Calculated properties

LAK on r²SCAN geometries run on amorphous In-Ga-Zn-O (In:Ga:Zn = 1:4:1), O atom (neighbours Ga at 1.89 Å (which has 4 O), Ga at 2.00 Å (5 O), Ga at 2.01 Å (4 O), In at 2.43 Å (6 O); 2.69 Å from the defect) at an O vacancy holding one H (charge 0; as H on metal; the missing O was bonded to 2 Ga; nearest metals Ga at 1.7 Å, Ga at 2.1 Å, Ga at 2.7 Å, Zn at 2.8 Å and Zn at 3.1 Å) (remark: a learned potential made the glass; it may ionize in a larger cell; this form is never the stable one in HSE06) finished: site-projected s spin magnetisation (PAW sphere) = 0.009 electrons, spin-up minus spin-down p occupancy of the atom's PAW sphere = 0.041 electrons
r2SCAN run on amorphous In-Ga oxide (In:Ga = 1:2), O atom (neighbours Ga at 1.85 Å (which has 4 O), Ga at 1.87 Å (4 O), In at 2.37 Å (5 O); 2.79 Å from the defect) at an O vacancy (charge +1; the missing O was bonded to 1 In and 2 Ga; nearest metals Ga at 1.6 Å, In at 1.8 Å, Ga at 2.6 Å, Ga at 3.3 Å and In at 3.4 Å) (remark: a learned potential made the glass; this form is never the stable one in HSE06) finished: site-projected s spin magnetisation (PAW sphere) = 0.008 electrons, spin-up minus spin-down p occupancy of the atom's PAW sphere = 0.049 electrons
HSE06 on r²SCAN geometries run on amorphous In-Ga-Zn-O (In:Ga:Zn = 2:3:1), In atom (neighbours O at 2.06, 2.17, 2.25 and 2.25 Å; nearest metal Zn at 2.94 Å; 3.85 Å from the defect) with the most spin in its sphere at an O vacancy with one H 6.0 Å away (charge 0; as H on metal; the missing O was bonded to 1 In and 2 Ga; the metals nearest to the vacant site are In at 2.0 Å, Zn at 2.2 Å, Ga at 2.5 Å, Ga at 3.0 Å and In at 3.1 Å) (remark: a learned potential made the glass; this form is never the stable one in HSE06) finished: site-projected s spin magnetisation (PAW sphere) = 0.161 electrons, spin-up minus spin-down p occupancy of the atom's PAW sphere = 0.083 electrons, local d spin magnetization in the PAW sphere = 0.011 electrons
HSE06 on r²SCAN geometries run on amorphous In-Ga-Zn-O (In:Ga:Zn = 3:2:1), In atom (neighbours O at 2.07, 2.08, 2.15 and 2.26 Å; nearest metal Ga at 2.93 Å; 2.93 Å from the defect) at an O vacancy holding one H (charge 0; as H on metal; the missing O was bonded to 4 In; nearest metals In at 2.1 Å, In at 2.1 Å, In at 2.1 Å, In at 2.6 Å and In at 2.9 Å) (remark: a learned potential made the glass; it may ionize in a larger cell; this form is never the stable one in HSE06) finished: site-projected s spin magnetisation (PAW sphere) = 0.072 electrons, spin-up minus spin-down p occupancy of the atom's PAW sphere = 0.070 electrons, local d spin magnetization in the PAW sphere = 0.014 electrons
LAK on r²SCAN geometries run on amorphous In-Ga-Zn-O (In:Ga:Zn = 1:3:6), H atom (neighbours Zn at 1.59 Å (which has 3 O), Zn at 1.73 Å (4 O), Ga at 2.13 Å (3 O); nearest O at 2.43 and 2.59 Å) at an O vacancy with one H 2.3 Å away (charge 0; as H on metal; the missing O was bonded to 1 Ga and 2 Zn; the metals nearest to the vacant site are Ga at 1.7 Å, Zn at 1.8 Å, Zn at 2.2 Å, Zn at 2.6 Å and Ga at 3.2 Å) (remark: a learned potential made the glass; this form is never the stable one in HSE06) finished: site-projected s spin magnetisation (PAW sphere) = 0.051 electrons
HSE06 on r²SCAN geometries run on amorphous InGaZnO₄ quenched at 270 K/ps, In atom (neighbours O at 2.07, 2.13, 2.16, 2.21, 2.33 and 2.34 Å; nearest metal In at 3.03 Å; 5.02 Å from the defect) at an O vacancy holding one H (charge 0; as H on metal; the missing O was bonded to 1 In, 1 Ga and 2 Zn; nearest metals Ga at 1.8 Å, Zn at 1.9 Å, Zn at 2.2 Å, In at 2.4 Å and Zn at 3.4 Å) (remark: a learned potential made the glass; it may ionize in a larger cell; this form is never the stable one in HSE06) finished: site-projected s spin magnetisation (PAW sphere) = 0.003 electrons, spin-up minus spin-down p occupancy of the atom's PAW sphere = 0.000 electrons, local d spin magnetization in the PAW sphere = 0.000 electrons
LAK on r²SCAN geometries run on amorphous In-Zn mixed oxide with a molar In-to-Zn ratio of 1:5, Zn atom (neighbours O at 1.94, 2.01, 2.08 and 2.10 Å; nearest metal Zn at 2.89 Å; 5.36 Å from the defect) at an O vacancy holding one H (charge 0; as H on metal; the missing O was bonded to 3 In; nearest metals In at 2.1 Å, In at 2.2 Å, In at 2.8 Å, In at 3.5 Å and Zn at 3.6 Å) (remark: a learned potential made the glass; it may ionize in a larger cell; this form is never the stable one in HSE06) finished: site-projected s spin magnetisation (PAW sphere) = 0.003 electrons, spin-up minus spin-down p occupancy of the atom's PAW sphere = 0.002 electrons, local d spin magnetization in the PAW sphere = 0.002 electrons
LAK on r²SCAN geometries run on amorphous In-Zn mixed oxide with a molar In-to-Zn ratio of 5:1, H atom (neighbours Zn at 1.75 Å (which has 3 O), In at 2.20 Å (4 O); nearest O at 2.38 and 2.74 Å) at interstitial H (charge 0; as H on metal; nearest metals Zn at 1.8 Å, In at 2.2 Å, In at 2.8 Å, In at 3.0 Å and Zn at 3.1 Å) (remark: a learned potential made the glass; the structure isn't a minimum in HSE06; this form is never the stable one in HSE06) finished: site-projected s spin magnetisation (PAW sphere) = 0.184 electrons
LAK on r²SCAN geometries run on amorphous In-Zn oxide (In:Zn = 1:3), Zn atom (neighbours O at 1.96, 1.97 and 2.10 Å; nearest metal In at 2.96 Å; 5.23 Å from the defect) at an O vacancy holding one H (charge 0; as H on metal; the missing O was bonded to 2 In and 2 Zn; nearest metals In at 2.0 Å, Zn at 2.1 Å, Zn at 2.3 Å, In at 2.6 Å and Zn at 2.7 Å) (remark: a learned potential made the glass; it may ionize in a larger cell; this form is never the stable one in HSE06) finished: site-projected s spin magnetisation (PAW sphere) = 0.050 electrons, spin-up minus spin-down p occupancy of the atom's PAW sphere = 0.036 electrons, local d spin magnetization in the PAW sphere = 0.009 electrons
HSE06 on r²SCAN geometries run on amorphous In-Ga mixed oxide with a molar In-to-Ga ratio of 1:5, O atom (neighbours Ga at 1.87 Å (which has 4 O), Ga at 1.89 Å (4 O), In at 2.17 Å (4 O); 6.4 Å from the defect) at an O vacancy holding one H (charge 0; as H on metal; the missing O was bonded to 1 In and 2 Ga; nearest metals Ga at 1.9 Å, In at 2.2 Å, Ga at 2.3 Å, Ga at 3.1 Å and Ga at 3.5 Å) (remark: a learned potential made the glass; this form is never the stable one in HSE06) finished: site-projected s spin magnetisation (PAW sphere) = 0.008 electrons, spin-up minus spin-down p occupancy of the atom's PAW sphere = 0.046 electrons
HSE06 on r²SCAN geometries run on amorphous In-Ga-Zn oxide (In:Ga:Zn = 3:1:2), In atom (neighbours O at 2.14, 2.17, 2.18, 2.24 and 2.27 Å; H at 1.93 Å; nearest metal Zn at 3.19 Å; 1.93 Å from the defect) at an O vacancy with one H 2.2 Å away (charge 0; as H on metal; the missing O was bonded to 2 In and 1 Ga; the metals nearest to the vacant site are Ga at 1.7 Å, In at 2.0 Å, In at 2.4 Å, Ga at 3.4 Å and Zn at 3.5 Å) (remark: a learned potential made the glass; this form is never the stable one in HSE06) finished: site-projected s spin magnetisation (PAW sphere) = 0.010 electrons, spin-up minus spin-down p occupancy of the atom's PAW sphere = 0.012 electrons, local d spin magnetization in the PAW sphere = 0.005 electrons
HSE06 on r²SCAN geometries run on Ga₂O₃ with an amorphous structure, Ga atom (neighbours O at 1.82, 1.85, 1.88 and 1.88 Å; nearest metal Ga at 2.90 Å; 3.18 Å from the defect) at an O vacancy with one H 2.5 Å away (charge 0; as H on metal; the missing O was bonded to 3 Ga; the metals nearest to the vacant site are Ga at 1.8 Å, Ga at 1.8 Å, Ga at 2.5 Å, Ga at 3.1 Å and Ga at 3.4 Å) (remark: a learned potential made the glass; this form is never the stable one in HSE06) finished: site-projected s spin magnetisation (PAW sphere) = 0.004 electrons, spin-up minus spin-down p occupancy of the atom's PAW sphere = 0.005 electrons, local d spin magnetization in the PAW sphere = 0.001 electrons